r2SCAN run on calcium gallium sulfide (CaGa2S4) (Fddd, No. 70), (010) face, terminated by S over 2 Ca and, on the other side, terminated by S over Ga finished: mean E_surf = 0.60 J m⁻², filled surface-state level above E_v = 0.41 eV, onset of empty surface states below the bulk CB edge = 0.14 eV, mean tensile surface stress averaged over in-plane directions = 0.0 N/m
r2SCAN run on Al5Mn3 (I4/mmm, No. 139), (001) face, terminated by 2 Al over 2 Mn and, on the other side, terminated by MnAl over 2 Al finished: mean E_surf = 1.58 J m⁻², mean tensile surface stress averaged over in-plane directions = 1.4 N/m
r2SCAN run on YMg5Rh (Cmcm), (010) surface, ending in 2 Mg over Y and, on the other side, ending in 2 Mg over 2 Mg and Y finished: mean E_surf = 0.94 J m⁻², mean tensile surface stress averaged over in-plane directions = 0.9 N/m
r2SCAN run on CeCr2Al20 (Fd-3m), (110) surface, ending in CrAl over 2 Al and, on the other side, ending in 2 Al over 5 Al finished: mean E_surf = 1.24 J m⁻², mean tensile surface stress averaged over in-plane directions = 2.0 N/m
r2SCAN+rVV10 run on AuLa5Se4 (Immm, No. 71), (001) face, terminated by half a layer of LaSe over LaSe, LaSe and LaSe and, on the other side, terminated by half a layer of LaSe over LaAu finished: mean E_surf = 1.12 J m⁻², mean tensile surface stress averaged over in-plane directions = 0.9 N/m
r2SCAN run on AlIr4Sr2Si3 (P-4m2, No. 115), (101) face, terminated by 2 Sr over IrSi and, on the other side, terminated by IrAl over IrSi finished: mean E_surf = 1.53 J m⁻², mean tensile surface stress averaged over in-plane directions = 2.0 N/m
r2SCAN+rVV10 run on ordered In0.25Ga0.75As (P-43m, No. 215), (110) face, terminated by Ga2As2 over InGaAs2 and, on the other side, terminated by InGaAs2 over Ga2As2 finished: mean E_surf = 0.79 J m⁻², mean tensile surface stress averaged over in-plane directions = 0.6 N/m
r2SCAN run on In5S8 (F-43m), (111) surface, ending in half a plane of S over In and, on the other side, ending in half a plane of S over 3 In finished: mean E_surf = 0.30 J m⁻², mean tensile surface stress averaged over in-plane directions = 0.2 N/m